Calculated properties

* monoclinic zinc pyroarsenate (C2/c): r²SCAN bulk modulus 90 GPa
* orthorhombic CuZn2GaTe4 (P222_1): r²SCAN bulk modulus 52 GPa
* monoclinic SbTe2 (C2/m): r²SCAN+D4 bulk modulus 18 GPa
* tetragonal Ge9Te2 (P-4m2): r²SCAN+rVV10 bulk modulus 42 GPa
* orthorhombic Ga3O4F (Pnnm): r²SCAN bulk modulus 122 GPa
* tetragonal MoIn15Al16Sb32 (P-42m): r²SCAN+rVV10 bulk modulus 52 GPa
* tetragonal Li3Cd4SbTe8 (P-4): r²SCAN+rVV10 bulk modulus 29 GPa
* monoclinic Ac2Mo3O12 (C2/c): r²SCAN bulk modulus 54 GPa
* orthorhombic Cu11O3 (Cmme): r²SCAN bulk modulus 125 GPa
* tetragonal Ba2NiScGeO3 (P4/nmm): r²SCAN+rVV10 bulk modulus 90 GPa
* half-Heusler yttrium platinum antimonide: r²SCAN bulk modulus 108 GPa
* cubic RhSbSe (P2_13): r²SCAN+rVV10 bulk modulus 128 GPa
* tetragonal Nb5P4 (I4/m): r²SCAN bulk modulus 124 GPa
* rhombohedral MgAl2SiO6 (R3): r²SCAN+rVV10 bulk modulus 244 GPa
* orthorhombic Sc2TeSe2 (Fdd2): r²SCAN+rVV10 bulk modulus 50 GPa
* GeSb4Te4 (P-3m1): r²SCAN+D4 bulk modulus 33 GPa
* monoclinic Zr5N2 (C2/c): r²SCAN bulk modulus 153 GPa
* trigonal Zr9SiTe15 (P3m1): r²SCAN bulk modulus 27 GPa
* rhombohedral LaCu4P2 (R-3m): LDA bulk modulus 140 GPa
* tetragonal TiNbAl2 (I4/mmm): PBEsol bulk modulus 139 GPa
* Ca3Al2As4 (Pnnm): r²SCAN+rVV10 bulk modulus 54 GPa
* tetragonal Yb4SiTe2 (I-42d): r²SCAN bulk modulus 45 GPa
* tetragonal SrSnAs2 (I4/mcm): r²SCAN+rVV10 bulk modulus 48 GPa
* Pt2CuSn4 (R-3m): r²SCAN bulk modulus 105 GPa